{"formula": "CaF2 (calcium difluoride)", "sg": "#136", "xc": "r2SCAN", "theoretical band gap [eV]": 7.54, "expt.": "CaF2 (fluorite, Fm-3m): band gap 12.0 eV"}
{"formula": "PdPtSe4", "sg": "#12", "case": "+0.75% isotropic strain within the (100) plane", "xc": "r²SCAN+D3(BJ)", "theoretical band gap [eV]": 0.00}